Simulation summary

Crystal & Theory & Remark & Thermochemical threshold at 0 K [eV] \\
\hline
gas-phase dissociative electron attachment e⁻ + MgCl(OtBu) → MgCl + OtBu⁻ & B2GP-PLYP-D3(BJ)//ωB97X-D3(BJ) & not checked against measurements & 2.33 \\
dissociative ionization of gaseous SI by electron impact to form S⁺ + I + 2 e⁻ & CCSD(T)//ωB97X-D3(BJ) & not checked against measurements & 12.35 \\
Pd–O bond scission on electron attachment to gas-phase PdO giving Pd⁻ and neutral O & PBE0-D3(BJ)//ωB97X-D3(BJ) & not checked against measurements & 1.82 \\
gas-phase ion-pair formation e⁻ + BCl(OtBu) → B(OtBu)⁺ (as loosely held pieces) + Cl⁻ + e⁻ & CCSD(T)//ωB97X-D3(BJ) & not checked against measurements & 7.79 \\